Calculated properties

When Cl diffusion along the coherent interface of Rh(111) with Ru(0001) (matched at 1:1 surface cells, rotated by 0°, Ru strained by -0.6% and -0.6%) is calculated with r2SCAN meta-GGA (remark: this method missed its lab check; an idealized interface), the migration barrier of the pair of substitutional Cl and a vacancy on Rh sites (along [-101]) is 2.25 eV, the migration barrier of the pair of substitutional Cl and a vacancy on Rh sites (along [1-21]) is 2.25 eV, the migration barrier of the Cl interstitial or interstitialcy (along [-101]) is 1.27 eV and the migration barrier of the Cl interstitial or interstitialcy (along [1-21]) is 1.27 eV.